When a Ga atom (bonded to 5 O; to 4 O without the defect; 2.81 Å from the defect) at an O vacancy holding two H (charge +2; as one H on metal and a hydroxyl; the missing O was bonded to 1 Ga and 2 Zn; nearest metals Ga at 1.8 Å, Zn at 2.5 Å, Zn at 2.8 Å, In at 3.1 Å and Ga at 3.7 Å) in low-density amorphous structure of InGaZnO4 at 4.75 grams per cubic centimetre is calculated with r²SCAN (remark: such values missed their lab check; a learned potential made the glass; the sign means little, as η is near 1), the quadrupole coupling C_Q of ⁷¹Ga is -23.1 MHz and the field-gradient asymmetry η is 0.98.
We ran LAK on r²SCAN geometries on a Ga atom (bonded to 5 O; 3.93 Å from the defect) at an O vacancy holding one H (charge -1; as H on metal; the missing O was bonded to 3 Ga; nearest metals Ga at 1.8 Å, Ga at 1.9 Å, Ga at 2.4 Å, Ga at 3.3 Å and Ga at 3.6 Å) in amorphous Ga2O3 (remark: such values missed their lab check; a learned potential made the glass; metals trap two of the electrons, and in HSE06 such forms are almost never as stable as charge +1) and found that its quadrupole coupling C_Q of ⁷¹Ga is -13.2 MHz.
When a Ga atom (bonded to 4 O; 2.89 Å from the defect) at interstitial H (charge +1; as a hydroxyl; nearest metals Ga at 2.3 Å, Zn at 2.7 Å, In at 2.7 Å, Ga at 2.9 Å and In at 2.9 Å) in amorphous mixed oxide of indium, gallium and zinc in the atomic proportions 1:3:2 is calculated with HSE06 on r²SCAN geometries (remark: such values missed their lab check; a learned potential made the glass), the quadrupole coupling C_Q of ⁷¹Ga is 12.7 MHz.